Computed values

| formula | system | functional | remark | solute segregation energy to the energetically preferred site from a substitutional site in bulk NiAl (negative if bound) [eV] |
|---|---|---|---|---|
| Ru substituting for Ni at the Σ9 (221)[1-10] symmetric tilt grain boundary in CsCl-type NiAl | one solute atom per 0.74 nm² | PBEsol | not checked against measurements | 0.07 |